* short-circuited Ni(001)/Hf0.5Zr0.5O2(001)/Ni(001) capacitor with the film in the ferroelectric Pca2_1 phase, 10 cation planes thick, ordered alloy, fcc Ni strained to fit the film, abrupt single-domain model, polarization relative to cubic fluorite, at the interface P points away from: r2SCAN+rVV10 (remark: not checked against measurements) number of contacts per unit area between film Zr and electrode Ni atoms 13.3 per nm², closest Zr(film)···Ni(electrode) contact 2.87 Å, mean contact distance d(Zr_film–Ni_electrode) 3.28 Å